hexagonal AlTaN2 (P63/mmc) by r2SCAN => G 252 GPa, Young's modulus (Y) 598 GPa